trigonal SnGe [P3m1, #156], +2% biaxial strain parallel to (0001) | PBEsol | strain energy per atom 7.173 meV/atom | average in-plane normal stress (+ tensile, − compressive) 2.044 GPa
hexagonal InTe [P63/mmc, #194], -3.6% (0001) biaxial strain, out-of-plane dimension fixed | PBE+D3 | strain energy per atom 21.69 meV/atom | average in-plane normal stress (+ tensile, − compressive) -2.813 GPa
hexagonal WMo2N3 [P-6m2, #187], -1% [0001] uniaxial strain | SevenNet-l3i5 (machine-learned potential) | strain energy per atom 1.504 meV/atom | σ (uniaxial, tension positive) -4.649 GPa
orthorhombic SrBiO2I [Cmcm, #63], +1% biaxial strain parallel to (010) | PBE | strain energy per atom 1.565 meV/atom | average in-plane normal stress (+ tensile, − compressive) 1.026 GPa
2H-WSe2, -3.6% biaxial strain parallel to (0001) | GFN1-xTB (tight binding) | strain energy per atom 33.22 meV/atom | average in-plane normal stress (+ tensile, − compressive) -8.414 GPa
tetragonal Ba2ZrTiO6 [P4/mmm, #123], +1.5% [110] uniaxial strain | PBEsol | strain energy per atom 2.270 meV/atom | σ (uniaxial, tension positive) 3.757 GPa
orthorhombic Y3In4AlN8 [C222, #21], +1.5% [100] uniaxial strain | MACE-MPA-0+D3(BJ) (machine-learned potential) | strain energy per atom 1.955 meV/atom | σ (uniaxial, tension positive) 3.174 GPa
AlTaO4 [C2/m], -2.4% biaxial strain in the (001) plane | PBEsol (remark: doubtful) | strain energy per atom 18.57 meV/atom
BiInBr6, sheet, +1.2% biaxial strain in its plane | PET-MAD-S 1.6+D3(BJ) (machine-learned potential) | strain energy per atom 1.048 meV/atom | avg. in-plane σ2D (tension > 0) 0.259 N/m
rhombohedral GaAl3Sb4 [R3m, #160], +1.5% biaxial strain parallel to (0001) | PBE | strain energy per atom 4.422 meV/atom | average in-plane normal stress (+ tensile, − compressive) 1.545 GPa
LaAgSb2 [P4/nmm], -1.2% biaxial strain in the (100) plane | PBEsol | strain energy per atom 2.887 meV/atom | average in-plane normal stress (+ tensile, − compressive) -1.464 GPa
TaNb2CN2 [Imm2], -1% biaxial strain in the (010) plane | PET-OMat-S (machine-learned potential) | strain energy per atom 4.291 meV/atom | average in-plane normal stress (+ tensile, − compressive) -6.561 GPa